Simulation summary

single Na interstitial in silicon-rich amorphous SiN:H with 13% H content, charge 0 e, most stable site in each amorphous cell, cell-averaged by HSE06 on r2SCAN geometries (remark: not checked against measurements; the glass is a bond-switching model; charge or spin leaves the guest in some cells) -> E_sol vs. isolated Na atom -0.97 eV
Ru at the Σ19 (116)[1-10] symmetric tilt grain boundary in bcc Mo, 1 solute atom per 0.61 nm² by r2SCAN meta-GGA (remark: only its sign was checked against measurements) -> change in ideal work of separation per segregant atom, Rice-Wang thermodynamic model, segregant remaining at its as-fractured site (negative if embrittling) 0.10 eV, solute-induced change in work of separation, without solute migration to a more stable surface site 0.03 J/m2
amorphous gallium-zinc oxide (1:1 Ga:Zn), Zn atom (neighbours O at 1.93, 1.98, 1.99, 2.30 and 2.37 Å; H at 1.68 Å; nearest metal Zn at 3.00 Å; 1.68 Å from the defect) at interstitial H (charge 0; as H on metal; nearest metals Zn at 1.7 Å, Zn at 2.4 Å, Ga at 2.6 Å, Zn at 2.9 Å and Ga at 3.0 Å) by r2SCAN meta-GGA (remark: a learned potential made the glass; the isotropic part lacks core polarization; this form is never the stable one in HSE06) -> ⁶⁷Zn Fermi contact coupling constant -51.4 MHz, smallest-magnitude principal component of the zinc-67 hyperfine interaction -29.5 MHz, ⁶⁷Zn hyperfine coupling A_yy (intermediate-magnitude principal value) -49.3 MHz, largest-magnitude principal component of the zinc-67 hyperfine interaction -75.4 MHz
peroxide defect formed by hole self-trapping (charge state +2) in amorphous In-Ga-Zn-O (In:Ga:Zn = 2:1:2), on atoms within a few Å of an O site at the top of the valence band, originally bonded to In at 2.06 Å, In at 2.08 Å, Zn at 2.09 Å, Zn at 2.20 Å by HSE06 (relaxed in HSE06) (remark: a learned potential made the glass; not checked against measurements, and a related check on crystals missed; one site in one model) -> (+2/0) level's depth below the conduction band minimum 1.66 eV, (+2/0) level relative to the valence band maximum 0.64 eV
clean amorphous InGaZnO₄ surface, etch step CCl4(g) → CCl3 (on 1 Ga and 1 O) + Cl (on 2 Zn) (CCl4 breaking its C-Cl bond), simulation cell with a 1.16 nm² cross-section parallel to the surface by r2SCAN+rVV10 (remark: not checked against measurements; one patch of a glass that a learned potential made; the saddle may be that of another motion) -> activation barrier relative to the adsorbed state 0.44 eV, saddle-point energy relative to the separated reactants -0.60 eV, transition-state energy relative to the final state, E_TS − E_FS 2.45 eV, overall barrier height, max(E_j − E_i) for state j after state i 0.44 eV
gas-phase electron-impact dissociative ionization ZrClBr₃ + e⁻ → Cl⁺ + ZrBr₃ + 2e⁻ by r2SCAN-D4//ωB97X-D3(BJ) (remark: not checked against measurements) -> thermochemical threshold E_th(0 K) 17.96 eV
amorphous MoO₃ slab with a surface OH density of 4.1 per nm², modeling the native oxide on molybdenum, reaction RuO4 → RuO4 (which only trades O with the surface, and is left with no bond to it), 10 Pa gas pressure, 1.46 nm² cell by transition-state theory on HSE06-D3(BJ)//r2SCAN+rVV10 (remark: r2SCAN+rVV10 missed its lab check on sticking probabilities; an upper limit; from a constrained structure, not a true saddle; one patch of a glass that a learned potential made; with estimated vibrations) -> Arrhenius activation energy E_a with the adsorbed state as initial state, T = 250 °C 1.44 eV, log10 of the rate constant from the adsorbed state in s⁻¹ at 250 °C -0.7, log10 of the one-way (forward) rate per site in s⁻¹ at 250 °C, with no reverse reaction -9.1
orthorhombic Pca2_1 HfO₂:Y (6.25% of cation sites) with compensating vacancies on 1.56% and additional uncompensated vacancies on 1.56% of the O sites, zero stress, single Hf₃₀Y₂O₆₂ SQS cell, homogeneous polarization switching with polar and spacer layers interchanged by HSE06 on r2SCAN+rVV10 geometries -> calculated energy band gap (at the transition state) 2.16 eV
c-Si, interstitial Ru (Ruᵢ) by DD-RSH-CAM (remark: a lower state may be missing; a charge may not be stable; this method missed its lab check) -> maximum stable charge state, q_max 1 e, lowest charge state that is stable 0.00 e
reactant complex of the gas-phase reaction Hf(N(CH3)2)3Cp + cyclo[NHSiH2NHSiH2] → Hf(cyclo[NSiH2NHSiH2])(N(CH3)2)2Cp + HN(CH3)2, singlet; second reactant: a molecular model of a silazane ring of two Si; surface modeled: silicon nitride by ωB97X-D3(BJ) -> r_Hf–N (bond cleaved in the reaction) 2.08 Å, Hf–N Mayer BO (bond cleaved in the reaction) 1.05, r_H–N (bond cleaved in the reaction) 1.01 Å, H–N Mayer BO (bond cleaved in the reaction) 0.87, distance between the Hf and N atoms that become bonded in the reaction 2.35 Å, Mayer bond order (MBO) of the Hf–N bond created during the reaction 0.48
polar o-Hf₀.₅Zr₀.₅O₂ with 6.25% of the cations replaced by Lu and 1.56% of the O sites left vacant as compensation, stress-free, single Hf₁₅Zr₁₅Lu₂O₆₃ special quasirandom structure, collective polarization reversal through the Pbcm intermediate with oxygen crossing the cation planes by r2SCAN+rVV10 (remark: this method missed its lab check; real films switch at far lower fields) -> intrinsic switching field from the maximum slope of the energy path, forward 17.6 MV/cm, intrinsic coercive field from the maximum slope of the switching path, backward 15.9 MV/cm
isolated system of one neutral neon atom and one neutral sodium atom, lowest electronic state identified by scalar-relativistic r2SCAN -> highest occupied molecular orbital (HOMO) energy at r = 1.4 Å -2.81 eV, highest occupied molecular orbital (HOMO) energy at r = 1.5 Å -2.80 eV, highest occupied molecular orbital (HOMO) energy at r = 1.6 Å -2.80 eV, highest occupied molecular orbital (HOMO) energy at r = 1.8 Å -2.82 eV, highest occupied molecular orbital (HOMO) energy at r = 2 Å -2.85 eV, highest occupied molecular orbital (HOMO) energy at r = 2.2 Å -2.88 eV
amorphous In-Ga oxide (In:Ga = 3:1), Ga atom (neighbours O at 1.94, 1.95, 1.95 and 1.98 Å; H at 1.66 Å; nearest metal In at 2.96 Å; 1.66 Å from the defect) at an O vacancy holding two H (charge 0; as two H on metals; the missing O was bonded to 2 In and 2 Ga; nearest metals Ga at 2.1 Å, In at 2.1 Å, Ga at 2.2 Å, In at 2.5 Å and Ga at 3.3 Å) by HSE06 ΔSCF on r2SCAN geometries (remark: not checked against measurements; a learned potential made the glass) -> Ga 2p XPS binding energy shift vs. the mean over Ga atoms in the defect-free film -0.17 eV
clean TiN(100), Cl atom (in Cl2HSi; bonded to Si, and to Ti of the surface; one of 2 alike) of reacted SiHCl3 (split into Cl2HSi (on Ti) and Cl (on Ti)), surface concentration Γ = 0.86 nm⁻² by PBEsol ΔSCF on r2SCAN+rVV10 geometries (remark: its lab check passed, but had no case like this; other products may be lower) -> binding energy of the Cl 2p3/2 photoemission line (zero at the Fermi level, calibrated using one measured line) 199.72 eV
elementary step *PF → *F + *P on the Al/Co-terminated (110) surface of CoAl by harmonic transition-state theory on optB88-vdW//rev-vdW-DF2 (remark: the same calculation in rev-vdW-DF2 missed its lab check on barriers; the saddle is mainly another motion than the bond's breaking) -> base-10 logarithm of the forward reaction rate constant in s⁻¹ at 200 °C 11.2, base-10 logarithm of the forward reaction rate constant in s⁻¹ at 300 °C 11.4, base-10 logarithm of the forward reaction rate constant in s⁻¹ at 400 °C 11.6, log10 of the site-normalized backward rate constant in s⁻¹ at unit coverages, 300 °C 6.6
gaseous MoO2Cl(NMe3), name: chlorodioxo(trimethylamine)molybdenum by ωB97M-V//ωB97X-D3(BJ) (remark: not checked against measurements; a ground state's spin is unsure) -> adiabatic electron affinity (AEA) 1.18 eV
single Pd_Si defect 4.4 Å beneath the Si-terminated (111) surface of C54-TiSi₂, unit cell with a < b < c by RPBE on rescaled rev-vdW-DF2 geometries (remark: the same calculation in rev-vdW-DF2 missed its lab check on pure metals; the clean surface is partly reconstructed) -> substitutional formation energy E_form (Pd supplied by solid palladium, Si removed to solid silicon) 0.64 eV
extra Mg atom in FSG dielectric (SiOF) (7% F), charge 0 e, most stable site in each amorphous cell, cell-averaged by DD-PBE0 on r2SCAN geometries (remark: not checked against measurements; the glass is a bond-switching model) -> E_sol vs. isolated Mg atom -0.39 eV
heavily Al-doped Si₃Ge (P-4m2) with 1.04% substitution on the Si sublattice (3.8×10²⁰ cm⁻³), ordered alloy, periodic array of neutral dopants, site beside 2 Si and 2 Ge, at the undoped r2SCAN lattice, site symmetry mm2, no spin-orbit coupling by r2SCAN meta-GGA (remark: the same calculation in HSE06 missed its lab check; another form is close in energy, and other methods may prefer it) -> conductivity effective mass of the undoped host with the same number of holes in the rigid-band model 0.324 m₀, bare plasma frequency ω_p of the pristine host under rigid-band p-type doping to the same carrier density 1.27 eV
GaCl₃ adsorbed on the clean α-Al₂O₃(0001) surface, associative (non-dissociative) adsorption at 0.73 nm⁻² by ωB97M-V//r2SCAN+rVV10 (remark: not checked against measurements; counts from the monomer, though the vapour can be largely dimers) -> ΔE_ads (negative means binding) -4.57 eV
amorphous indium-gallium oxide (1:2 In:Ga), In atom (neighbours O at 2.08, 2.09, 2.13, 2.20, 2.25 and 2.55 Å; nearest metal Ga at 2.98 Å; 4.0 Å from the defect) at an O vacancy (charge +1; the missing O was bonded to 1 In and 3 Ga; nearest metals Ga at 2.1 Å, In at 2.1 Å, Ga at 2.2 Å, Ga at 2.4 Å and Ga at 3.2 Å) by HSE06 on r2SCAN geometries (remark: a learned potential made the glass; it may ionize in a larger cell; this form is never the stable one in HSE06) -> local s spin magnetization inside the PAW sphere 0.003 electrons, p-orbital spin population in the atom's PAW sphere 0.000 electrons, d-orbital spin population in the atom's PAW sphere 0.000 electrons
hydroxylated m-ZrO₂(-111) with 2.3 terminal OH, 2.3 bridging OH and 2.3 adsorbed H₂O per nm², band of the torsion of OH2 bonded to Zr (3 modes per cell), cell covering 1.3 square nanometres by rev-vdW-DF2 (remark: not checked against measurements) -> surface-normal component of the infrared intensity per cell 29 km/mol
one Cl2 molecule on free-standing monolayer h-BN with a four-atom hole (one N and its three neighbours) whose 6 rim atoms are replaced by O by r2SCAN+rVV10 (remark: r2SCAN+rVV10 missed its lab check on the few such cases measured) -> energy of the penetration transition state with respect to the free gas 1.57 eV, E(physisorbed system) − E(clean surface) − E(free adsorbate) -0.299 eV, relative energy ΔE at the minimum within the pore (free-gas reference) 1.15 eV, penetration barrier relative to the physisorption minimum 1.87 eV, energy barrier from the in-pore well to the highest point of the permeation path 0.42 eV
O vacancy occupied by two H in amorphous In-Ga-Zn oxide with In:Ga:Zn = 1:3:6 by r2SCAN meta-GGA (remark: a learned potential made the glass; not checked against measurements) -> standard deviation across sites of the minimum single-step activation energy for 2 M–H → M–H + OH (M = metal, q = 0) 0.37 eV, standard deviation over sites of the lowest single-hop migration barrier for H moving between metal atoms, charge state 0 0.28 eV